DFT results

Formula & Symmetry & Case & Functional & Remark & Result \\
\hline
WFe$_2$Ni & P4/mmm, no. 123 & - & MACE-MPA-0 (machine-learned potential) & - & enthalpy of formation -0.01 eV/atom \\
Ba2IrAl & R3m & - & TASK & - & density of states within about 0.2 eV of the Fermi energy 0.905 states/eV per atom; average electron speed at the Fermi level 2.960 10⁵ m/s \\
Ti5Te6Se2 & C2/m & - & HSE06 & doubtful: the run may have ended in a false, metastable or unconverged electronic or spin state & net spin moment 0.07 μB/atom \\
CuAl$_5$ & P$\bar{3}$m1, no. 164 & - & MACE-MPA-0 (machine-learned potential) & - & enthalpy of formation -0.04 eV/atom \\
Mn$_2$Pt$_{10}$AsP & I4/mmm, no. 139 & AFM, alternating (101) planes & HISS & - & net spin moment 0.00 μB/atom \\
Co$_2$Ni$_2$CuAl$_5$ & P2/m, no. 10 & - & SevenNet-l3i5 (machine-learned potential) & - & enthalpy of formation -0.59 eV/atom \\
CaV$_2$O$_6$ & C2/m, no. 12 & -1.5% [010] uniaxial strain, lateral dimensions fixed & PBEsol & doubtful & direction-averaged hole mass m$_h$ (harmonic mean) 3.905 m_0 \\
AmO$_2$ & I4$_1$/amd, no. 141 & - & PBEsol+SOC & - & net spin moment 1.54 μB/atom \\
GaSbO4 & P2/c & - & WC & doubtful: it includes the strain energy of another functional's geometry & enthalpy of formation -1.65 eV/atom \\
KV$_2$S$_2$O & P4/mmm, no. 123 & (001) in-plane biaxial strain of +1.6% & LDA & - & calculated energy gap 0.00 eV \\
Sr$_3$SiO & Imma, no. 74 & - & HSE06 & - & unit-cell edge length a 7.108 Å; b 10.08 Å; unit cell dimension c 7.146 Å; mass per unit volume 3.982 g/cm3; average nearest-neighbour interatomic distance 2.669 Å; distance from silicon to the closest atom in its first coordination shell 3.165 Å \\
orthorhombic MnAl$_6$ & - & -2.25% [001] uniaxial strain, lateral dimensions fixed & r2SCAN+rVV10 & - & density of states within about 0.4 eV of the Fermi energy 0.310 states/eV per atom; total energy per atom referenced to zero strain 4.529 meV per atom; stress along the uniaxial loading direction (positive for tension) -4.558 GPa \\